Computed values

According to rev-vdW-DF2, dissociation of adsorbed MoO2Br2 into MoOBr2* and O* on Si-terminated Mo5Si3(110) (remark: it probably has a faster way to split) has a Mo-O distance in the transition state (breaking bond) of 2.38 Å, a magnitude of the transition state's imaginary frequency (rigid slab) of 217 cm-1, a net Bader charge on the adsorbate in the transition state of -2.70 e and a zero-point correction to the forward barrier of -0.03 eV.